Task: estimate the r²SCAN+rVV10 result for a free-standing (111) slab of monoclinic (P21/c) Hf$_{0.5}$Zr$_{0.5}$O$_2$ with 6 cation layers (Hf and Zr in alternate planes, bare, doped with 1 Ti for Hf per 49 Å² cell, dopants in the second cation layer) (remark: not checked against measurements).
Answer: mean effective coordination number (ECoN) of Ti 5.5, average bond length around titanium 1.982 angstrom, average q$_{Bader}$(Ti) 2.34 e and change in bond vectors far from the dopant atoms (mean) 0.01 angstrom